decomposition of surface-bound CH₂OH to surface-bound CH₂ and OH on silicon-terminated NbSi₂(101̄2) by rev-vdW-DF2 → length of the breaking C-O bond in the transition state 1.79 angstrom, absolute value of the transition-state imaginary frequency, frozen slab 322 cm-1, Bader charge on the adsorbate in the transition state (net) -0.77 e, ZPE correction to E_a,fwd -0.08 eV
β-Si₃N₄(0001) surface with 6.0 NH₂ and 6.0 NH groups per nm², C atom (in C4H12NSi; bonded to 3 H and N; one of 2 alike) of the adsorbed product of the step N-H* + SiMe2(NMe2)2 → N-SiMe2(NMe2)* + HNMe2, adsorbed at a surface density of 0.67 × 10¹⁴ per cm² by r2SCAN+rVV10 (remark: the product may have lower forms) → shortest C–H bond length 1.09 angstrom, maximum bond distance r_max(C–H) 1.10 angstrom, bonded C–N distance 1.45 angstrom, height z (z = 0 at the top heavy atom of the adsorbate-free surface) 2.5 angstrom
initially bare (010) surface of α-MoO₃ after O → 2 F exchange at 0.8 O sites per nm², periodic surface cell, 1.29 nm² in area by rev-vdW-DF2//r2SCAN+rVV10 (remark: the slab may be too thin) → vacuum potential energy step change from the unmodified surface, relative to the deep-slab potential -0.05 eV
bare CoSi2(111), ending in a Si-Co-Si trilayer, Hf atom (bonded to 4 N, and to 3 Co of the surface) of intact adsorbed Hf(NEtMe)4, coverage 0.91 per nm² by RPBE ΔSCF on r2SCAN+rVV10 geometries (remark: its lab check passed, but had no case like this; its calibration, in a metal, may not carry over; less sure for a transition metal in a compound) → binding energy of the Hf 4f7/2 photoemission line (zero at the Fermi level, calibrated using one measured line) 15.75 eV